Q: What does RPBE//r2SCAN+rVV10 give for the reaction HF(g) → F(surface) + 1/2 H2(g) on F-adsorbed Al(111) (θ = 7.3 F/nm², initially adsorbate-free surface) (0.83 nm² surface cell) (remark: r2SCAN+rVV10 missed its lab check; a rebuilt layer, which a real surface needn't reach)?
A: The mean reaction energy (from zero up to this coverage) is -1.39 eV.

Task: estimate the (RPA+rSE)@PBEsol//r2SCAN+rVV10 result for the reaction O(surface) + 2 HCl(g) → 2 Cl(surface) + H2O(g) on (111) surface of cubic bixbyite In2O3, initially clean, after substitution of 2 Cl for each of 1.7 O atoms per nm² (1.78 nm² surface cell) (remark: not checked against measurements).
Answer: mean reaction energy (from zero up to this coverage) -2.70 eV

Q: What does rev-vdW-DF2//r2SCAN+rVV10 give for the reaction H(g) → H(surface) on initially bare Ru(0001), after adsorbing 11.9 H per nm² (0.76 nm² cell) (remark: r2SCAN+rVV10 missed its lab check)?
A: The mean reaction energy (from zero up to this coverage) is -3.00 eV.

Task: estimate the HSE06//r2SCAN+rVV10 result for the reaction HCl(g) → HCl(surface, split or whole) on OH/H2O-terminated GaN(0001) (3:1, one ligand on every top Ga) after HCl adsorption at 5.7 nm⁻² (1.05 nm² surface cell) (remark: not checked against measurements; a rebuilt layer, which a real surface needn't reach; the polar slab has an unscreened field; the starting surface has a lower form).
Answer: mean reaction energy (from zero up to this coverage) -1.18 eV and mean reaction energy (from 3.8 per nm² up to this coverage) -1.67 eV

Q: What does rev-vdW-DF2//r2SCAN+rVV10 give for the reaction NH2(surface) + 1/2 F2(g) → F(surface) + 1/2 N2(g) + H2(g) on rearranged form of amorphous Si3N4 with NH2 and NH, after replacing 3.4 NH2 per nm² by F (1.16 nm² cell) (remark: not checked against measurements; its edge-sharing tetrahedra may be unusually reactive; one patch of a glass that a learned potential made)?
A: The mean reaction energy (from zero up to this coverage) is -2.69 eV.

Q: What does RPBE//r2SCAN+rVV10 give for the reaction S(surface) + HF(g) + 1/2 H2(g) → F(surface) + H2S(g) on F-substituted monolayer MoS2 with 5.7 S atoms per nm² replaced (1.40 nm² surface cell) (remark: not checked against measurements; a rebuilt layer, which a real surface needn't reach)?
A: The mean reaction energy (from zero up to this coverage) is 1.51 eV and the mean reaction energy (from 2.9 per nm² up to this coverage) is 1.17 eV.

Q: What does HSE06//r2SCAN+rVV10 give for the reaction OH(surface) + 1/2 F2(g) → F(surface) + 1/2 O2(g) + 1/2 H2(g) on Si(100)-(2×1), with one OH and one H on each dimer, and every OH on the same side of the row, after replacing 1.7 OH per nm² by F (1.18 nm² cell) (remark: r2SCAN+rVV10 missed its lab check on metals)?
A: The mean reaction energy (from zero up to this coverage) is -0.66 eV.

Q: What does r2SCAN+rVV10 give for the reaction HF(g) → HF(surface, split or whole) on AlN(10-10), with one F on each top Al and one H on each top N, after adsorbing 2.2 HF per nm² (0.93 nm² surface cell) (remark: not checked against measurements; a rebuilt layer, which a real surface needn't reach)?
A: The mean reaction energy (from zero up to this coverage) is -1.07 eV and the mean reaction energy (from 1.1 per nm² up to this coverage) is -1.59 eV.

Task: estimate the RPBE//r2SCAN+rVV10 result for the reaction HCl(g) → HCl(surface, split or whole) on aminated monoclinic HfO2(001), with 3.8 bridging NH2 and 3.8 bridging OH per nm², after adsorbing 5.7 HCl per nm² (1.05 nm² cell) (remark: not checked against measurements; a rebuilt layer, which a real surface needn't reach; the starting surface has a lower form).
Answer: mean reaction energy (from zero up to this coverage) -0.77 eV and mean reaction energy (from 3.8 per nm² up to this coverage) -0.20 eV

Task: estimate the rev-vdW-DF2//r2SCAN+rVV10 result for the reaction Cl(g) → Cl(surface) on (010) surface of NiSi (indexed in Pnma with b as the shortest axis), initially clean, following adsorption of 3.5 chlorine atoms per nm² (1.13 nm² surface cell) (remark: not checked against measurements; the starting surface has a lower form).
Answer: mean reaction energy (from zero up to this coverage) -3.64 eV

Q: What does r2SCAN+rVV10 give for the reaction OH(surface) + 1/2 Cl2(g) → Cl(surface) + 1/2 O2(g) + 1/2 H2(g) on hydroxylated anatase TiO2(001) surface bearing 4.7 terminal OH/nm², after 0.8 OH/nm² were substituted by Cl (1.28 nm² surface cell) (remark: not checked against measurements; a rebuilt layer, which a real surface needn't reach)?
A: The mean reaction energy (from zero up to this coverage) is 1.44 eV.

Task: estimate the HSE06//r2SCAN+rVV10 result for the reaction F(g) → F(surface) on initially bare Ge(100), with buckled dimers (p(2×2)), after adsorbing 15.6 F per nm² (1.28 nm² cell) (remark: r2SCAN+rVV10 missed its lab check on metals; a rebuilt layer, which a real surface needn't reach).
Answer: mean reaction energy (from zero up to this coverage) -4.13 eV

Q: What does RPBE//r2SCAN+rVV10 give for the reaction HF(g) → F(surface) + 1/2 H2(g) on Mo(110)-(2×1)-O (0.5 ML, threefold hollow sites) after adsorption of 14.3 F atoms/nm² (1.12 nm² surface cell) (remark: r2SCAN+rVV10 missed its lab check; a rebuilt layer, which a real surface needn't reach)?
A: The mean reaction energy (from zero up to this coverage) is -0.25 eV.

Q: What does rev-vdW-DF2//r2SCAN+rVV10 give for the reaction NH2(surface) + 1/2 Cl2(g) → Cl(surface) + 1/2 N2(g) + H2(g) on rearranged form of α-cristobalite SiO2(101) with NH2, after replacing 1.2 NH2 per nm² by Cl (1.63 nm² surface cell) (remark: not checked against measurements; the surface is metastable, as it has a lower form)?
A: The mean reaction energy (from zero up to this coverage) is -0.30 eV.

Q: What does rev-vdW-DF2//r2SCAN+rVV10 give for the reaction HCl(g) → HCl(surface, split or whole) on initially bare amorphous Al2O3 surface at an adsorbed HCl coverage of 0.9 nm⁻² (1.11 nm² surface cell) (remark: not checked against measurements; a rebuilt layer, which a real surface needn't reach; one patch of a glass that a learned potential made)?
A: The mean reaction energy (from zero up to this coverage) is -2.42 eV.

Q: What does rev-vdW-DF2//r2SCAN+rVV10 give for the reaction 1/2 Cl2(g) → Cl(surface) on TiN(111), with a full layer of O in the places of the next N, after adsorbing 9.7 Cl per nm² (0.93 nm² surface cell) (remark: not checked against measurements; a rebuilt layer, which a real surface needn't reach)?
A: The mean reaction energy (from zero up to this coverage) is -1.32 eV and the mean reaction energy (from 6.5 per nm² up to this coverage) is -1.00 eV.

Task: estimate the r2SCAN+rVV10 result for the reaction Cl(g) → Cl(surface) on Cl-adsorbed Pt(110) (θ = 1.1 Cl/nm², initially adsorbate-free surface) (0.87 nm² surface cell) (remark: this method missed its lab check; its electronic state is in doubt; r2SCAN+rVV10's magnetism here may be an artefact).
Answer: mean reaction energy (from zero up to this coverage) -3.47 eV

Task: estimate the rev-vdW-DF2//r2SCAN+rVV10 result for the reaction HCl(g) → Cl(surface) + 1/2 H2(g) on InP(110) slab, initially bare, with Cl surface coverage of 16.3 atoms per square nanometre (1.47 nm² surface cell) (remark: r2SCAN+rVV10 missed its lab check on metals; a rebuilt layer, which a real surface needn't reach).
Answer: mean reaction energy (from zero up to this coverage) -0.60 eV

Q: What does rev-vdW-DF2//r2SCAN+rVV10 give for the reaction O(g) → O(surface) on O-adsorbed W(110) (θ = 21.2 O/nm², initially adsorbate-free surface) (0.85 nm² surface cell) (remark: r2SCAN+rVV10 missed its lab check; a rebuilt layer, which a real surface needn't reach; this coverage is unstable against its neighbours, or a lower structure was missed)?
A: The mean reaction energy (from zero up to this coverage) is -6.59 eV.

Task: estimate the RPBE//r2SCAN+rVV10 result for the reaction 1/2 O2(g) → O(surface) on RuAl(110) slab, initially bare, with O surface coverage of 12.0 atoms per square nanometre (1.00 nm² surface cell) (remark: r2SCAN+rVV10 missed its lab check; a rebuilt layer, which a real surface needn't reach; r2SCAN+rVV10's magnetism here may be an artefact; this coverage is unstable against its neighbours, or a lower structure was missed).
Answer: mean reaction energy (from zero up to this coverage) -3.00 eV and mean reaction energy (from 8.0 per nm² up to this coverage) -2.74 eV

Task: estimate the rev-vdW-DF2//r2SCAN+rVV10 result for the reaction Cl(g) → Cl(surface) on Cl-adsorbed Cu(110) (θ = 1.4 Cl/nm², initially adsorbate-free surface) (0.72 nm² surface cell) (remark: r2SCAN+rVV10 missed its lab check).
Answer: mean reaction energy (from zero up to this coverage) -3.60 eV

Q: What does rev-vdW-DF2//r2SCAN+rVV10 give for the reaction OH(surface) + HBr(g) → Br(surface) + H2O(g) on hydroxylated β-Ga2O3(010), with 5.8 terminal OH and 5.8 bridging OH per nm², after replacing 0.7 OH per nm² by Br (1.37 nm² cell) (remark: not checked against measurements)?
A: The mean reaction energy (from zero up to this coverage) is -0.65 eV.

Task: estimate the rev-vdW-DF2//r2SCAN+rVV10 result for the reaction HCl(g) → Cl(surface) + 1/2 H2(g) on rearranged form of bare C54-TiSi2(001), after adsorbing 5.1 Cl per nm² (1.57 nm² surface cell) (remark: not checked against measurements; a rebuilt layer, which a real surface needn't reach).
Answer: mean reaction energy (from zero up to this coverage) -1.82 eV

Q: What does RPBE//r2SCAN+rVV10 give for the reaction F(g) → F(surface) on F-adsorbed Ir(111) (θ = 5.2 F/nm², initially adsorbate-free surface) (0.76 nm² surface cell) (remark: r2SCAN+rVV10 missed its lab check)?
A: The mean reaction energy (from zero up to this coverage) is -3.10 eV.

Q: What does HSE06//r2SCAN+rVV10 give for the reaction OH(surface) + 1/2 Cl2(g) → Cl(surface) + 1/2 O2(g) + 1/2 H2(g) on Si0.5Ge0.5(100), with OH on each dimer's Si and H on its Ge, on alternate sides of the row, after replacing 3.3 OH per nm² by Cl (1.23 nm² surface cell) (remark: r2SCAN+rVV10 missed its lab check on metals; one random arrangement of the alloy)?
A: The mean reaction energy (from zero up to this coverage) is 1.41 eV.

Q: What does RPBE//r2SCAN+rVV10 give for the reaction H(surface) + 1/2 F2(g) → F(surface) + 1/2 H2(g) on 4H-SiC(0001), with one H on each top Si atom, after replacing 1.0 H per nm² by F (0.98 nm² surface cell) (remark: r2SCAN+rVV10 missed its lab check on metals; on the hexagonally stacked one of this polytype's two terraces)?
A: The mean reaction energy (from zero up to this coverage) is -3.82 eV.

Q: What does RPBE//r2SCAN+rVV10 give for the reaction H2O(g) → O(surface) + H2(g) on NiAl(110) slab, initially bare, with O surface coverage of 1.1 atoms per square nanometre (0.92 nm² surface cell) (remark: r2SCAN+rVV10 missed its lab check)?
A: The mean reaction energy (from zero up to this coverage) is -0.31 eV.

Task: estimate the HSE06//r2SCAN+rVV10 result for the reaction H(g) → H(surface) on (10-10) face of wurtzite-phase ZnO, initially adsorbate-free, following hydrogen uptake of 6.0 atoms/nm² (1.34 nm² surface cell) (remark: not checked against measurements).
Answer: mean reaction energy (from zero up to this coverage) -2.47 eV

Q: What does r2SCAN+rVV10 give for the reaction OH(surface) + HBr(g) → Br(surface) + H2O(g) on rearranged form of amorphous InGaZnO4 with OH, after replacing 0.9 OH per nm² by Br (1.16 nm² cell) (remark: not checked against measurements; one patch of a glass that a learned potential made)?
A: The mean reaction energy (from zero up to this coverage) is -1.08 eV.